Simulation summary

crystal  symmetry  case  functional  remark  result
In4Se3  Pnnm  (010) surface  RPBE  relaxed again to a b axis 10% longer than its try's  ΔE_C (RPBE) 4.98 eV
ThMnAl  No. 74  (121)-oriented surface  RPBE  -  ΔE_C (RPBE) 1.58 eV
Sc3Au2In3  No. 189  -  RPBE  +2.37 eV on another face  ΔE_C (RPBE) 2.87 eV
Sc2Ir2Al  Immm  (001) surface  RPBE  -  ΔE_C (RPBE) 2.19 eV
FeGe2  I4/mcm  (101) surface, slab: large  RPBE  -  ΔE_C (RPBE) 3.59 eV; ΔE_O (RPBE) 0.62 eV; DFT-RPBE ΔΔE_ads(C − O) 2.97 eV
In5SnSb3Te  No. 1  -  RPBE  relaxed again to a volume 10% larger than its try's  ΔE_C (RPBE) 4.43 eV
Cu2CdGeSe3S  Cm  (010) surface  RPBE  -  ΔE_C (RPBE) 4.00 eV
Cu2CdGeTe3Se  No. 8  (010)-oriented surface  RPBE  relaxed again to a volume 9% larger than its try's  ΔE_C (RPBE) 4.12 eV
PuTl7  No. 225  (111)-oriented surface  RPBE  relaxed again to a volume 9% larger than its try's  ΔE_C (RPBE) 3.83 eV
Mn3Pd7  No. 12  (510)-oriented surface  RPBE  -  ΔE_C (RPBE) 3.03 eV
ZrNiIr  No. 74  slab: large  RPBE  +1.06 eV and +0.93 eV on other faces  ΔE_C (RPBE) 1.30 eV
GaCr4Te8  No. 216  (100)-oriented surface  RPBE  -  ΔE_C (RPBE) 4.14 eV
MgGeAs2  I-42d  -  RPBE  -  ΔE_C (RPBE) 3.48 eV
ZnGa4As4S  No. 160  (11-20)-oriented surface  RPBE  relaxed again to a volume 9% larger than its try's  ΔE_C (RPBE) 4.18 eV
AgHg2AlS4  No. 121  (001)-oriented surface  RPBE  relaxed again to a volume 9% larger than its try's  ΔE_C (RPBE) 4.48 eV
Nb4O5  No. 137  (201)-oriented surface  RPBE  -  ΔE_C (RPBE) 0.23 eV